r2SCAN + T-matrix and Boltzmann transport gives substitutional vanadium on the Ge site in zinc blende GeSi [#216] (modeled as ordered, net defect charge -1 e, 2S = 2, defects at 1 × 10²⁶ m⁻³, scattering by free carriers omitted) (remark: this method missed its lab check on dopants that give free carriers; leaves out scattering by the defect's spin or reorientation; the real, disordered material conducts heat much less well) a lattice thermal conductivity κL at 300 K in the mass-only approximation for defect scattering of 113 W/(m·K) and a LTC at 300 K with the defect modelled solely by changes in interatomic force constants of 53.8 W/(m·K).
r2SCAN + T-matrix and Boltzmann transport gives an interstitial H atom in aluminium nitride (q = +1, n_def = 1 × 10²⁰ cm⁻³, no scattering by free carriers) (remark: this method missed its lab check on dopants that give free carriers; the defect's scattering is probably a little low; rough, as an atom is too loosely held to be harmonic) an in-plane (⊥ c) lattice thermal conductivity at 300 K of 144 W/(m·K) and a c-axis lattice thermal conductivity κL at 300 K of 120 W/(m·K).